DFT results

According to M05-2X, pyrochlore Gd2Ti2O7 has a theoretical largest eigenvalue gap in the neighborhood of the Fermi level of 7.959 eV, a theoretical energy of the lowest unoccupied state relative to the highest occupied state of 7.959 eV and a largest atomic spin magnetic moment of 6.975 Bohr magnetons. When Gd2Ti2O7 (Fd-3m) is measured, the band gap is 3.5 eV (cubic pyrochlore) and the ordered moment is 7 μB (pyrochlore, polycrystal, for Gd, 0.8 K, on the ordered three quarters of Gd spins, intermediate phase, 160Gd-enriched, polarised neutron diffraction).
At the HSE06 level, the point defect Br_S in Ag3SbS2Se2 [C2, No. 5] (substitution level 1/8) shows a theoretical largest eigenvalue gap in the neighborhood of the Fermi level of 0.746 eV and a theoretical energy of the lowest unoccupied state relative to the highest occupied state of 0.000 eV.
According to TM, a neutral Cu vacancy in a sheet of CuSO4 (24-atom cell) has a theoretical largest eigenvalue gap in the neighborhood of the Fermi level of 4.022 eV and a theoretical energy of the lowest unoccupied state relative to the highest occupied state of 0.597 eV.
At the r²SCAN-L level, the point defect V_S^{0} in HfTiS2Se2 [C2/m, No. 12] (periodic cell with 36 atoms) shows a theoretical largest eigenvalue gap in the neighborhood of the Fermi level of 0.562 eV and a theoretical energy of the lowest unoccupied state relative to the highest occupied state of 0.000 eV.
According to r²SCAN, Mg4Hg6Zn4SbTe13 [P1, No. 1] has a theoretical largest eigenvalue gap in the neighborhood of the Fermi level of 0.725 eV and a theoretical energy of the lowest unoccupied state relative to the highest occupied state of 0.000 eV.
At the r²SCAN+rVV10 level, BaH5O3Cl [P4/nmm, No. 129] shows a theoretical largest eigenvalue gap in the neighborhood of the Fermi level of 5.464 eV and a theoretical energy of the lowest unoccupied state relative to the highest occupied state of 5.464 eV.
According to DD-RSH-CAM, a neutral H vacancy in RbK2IrH6 [Fm-3m] (30-atom cell) has a theoretical largest eigenvalue gap in the neighborhood of the Fermi level of 2.514 eV, a theoretical energy of the lowest unoccupied state relative to the highest occupied state of 2.514 eV, a total magnetization of the cell of 1 Bohr magnetons and a largest atomic spin magnetic moment of 0.386 Bohr magnetons.
According to HSE06, Y2Sc12In2SiN15 [P-1, No. 2] has a theoretical largest eigenvalue gap in the neighborhood of the Fermi level of 0.442 eV and a theoretical energy of the lowest unoccupied state relative to the highest occupied state of 0.000 eV.